oxygen vacancy in amorphous In–Zn–O (In:Zn = 2:1), site-averaged, EF at the CBM, relative to ½O2
functional: HSE06 (relaxed in HSE06)
remark: a learned potential made the glass; not checked against measurements
formation energy (charge +2): 2.09 eV

NH2 adsorbed on Ru(0001) precovered with 1.3 dmpd per nm², 1.59 nm² cell, dmpd: 2,4-dimethylpentadienyl
functional: rev-vdW-DF2
remark: this method missed its lab check on clean surfaces
formation energy (against NH3(g) and H2(g)): -0.62 eV

Al(C2H5)2 adsorbed on Al-terminated θ-CuAl2(001)
functional: rev-vdW-DF2
remark: this method missed its lab check
formation energy (against Al(s), CH4(g) and H2(g)): 2.17 eV

adsorbed AlH2 on Mo(110)
functional: RPBE//rev-vdW-DF2
remark: the same calculation in rev-vdW-DF2 missed its lab check; some starts fell apart, so it may be short-lived
formation energy (against Al(s) and H2(g)): -1.07 eV

N on O's site in amorphous In-Ga-Zn oxide (In:Ga:Zn = 1:3:2), at an O site originally bonded to Ga at 1.86 Å, Ga at 1.89 Å, In at 2.19 Å, Fermi level at the conduction band minimum, against ½N2 and ½O2
functional: DD-PBE0
remark: a learned potential made the glass; not checked against measurements, and a related check on crystals missed; one site in one model; includes a lasting rearrangement of the glass
formation energy (charge +1): 6.44 eV

CH2/IrSi(011), Si-terminated, axes b < a < c
functional: rev-vdW-DF2
remark: this method missed its lab check
formation energy (against CH4(g) and H2(g)): 0.72 eV

Mo((CH3)3CN)2(N(CH3)2) adsorbed on Si-terminated Mo3Si(110)
functional: rev-vdW-DF2
remark: this method missed its lab check
formation energy (against Mo(s), CH4(g), NH3(g) and H2(g)): 5.68 eV

adsorbed Ir(C2H4)Cl2 on Ir(111)
functional: optB88-vdW//rev-vdW-DF2
remark: the same calculation in rev-vdW-DF2 missed its lab check; some starts fell apart, so it may be short-lived
formation energy (against Ir(s), CH4(g), HCl(g) and H2(g)): 0.31 eV

a-InGaZnO4:Cl_i, site where the -1 charge state is a chloride anion, Cl coordinated to three Zn atoms at 2.48, 2.55 and 2.57 Å, EF at the conduction band edge, with respect to 1/2 Cl2
functional: HSE06 (relaxed in HSE06)
remark: a learned potential made the glass; not checked against measurements; one site in one model
formation energy (charge -1): -0.40 eV

atomic Ni adsorbed on Al/Ni-terminated NiAl(110) precovered with 7.5 AlCl per nm², surface cell area 0.94 nm²
functional: RPBE//rev-vdW-DF2
remark: the same calculation in rev-vdW-DF2 missed its lab check on clean surfaces
formation energy (against Ni(s)): -0.57 eV
change in adsorption energy from the clean surface (positive if weaker): -1.44 eV

H interstitial near the SiO2–Si(111) interface, 9.0 Å into the Si from interface 2, bonded to 2 Si at charge +1, bonded to 1 Si at charge -1, Fermi level at the VBM of Si, against H2 molecules
functional: r²SCAN
remark: one site in one model; not checked against measurements
formation energy (charge +1): 1.06 eV
formation energy (charge 0): 1.71 eV
formation energy (charge -1): 2.23 eV

F occupying the oxygen site in amorphous 3:1:1 In-Ga-Zn oxide, O site originally coordinated by three In at 2.06, 2.06 and 2.17 Å, Fermi level at the CBM, relative to ½F2 and ½O2
functional: HSE
remark: a learned potential made the glass; not checked against measurements; one site in one model
formation energy (charge +1): -1.37 eV
formation energy (charge -1): -0.56 eV